{"compound": "Mo2PtRh", "space_group": "Pmmm, No. 47", "method": "PBEsol", "calculated band gap [eV]": 0.00}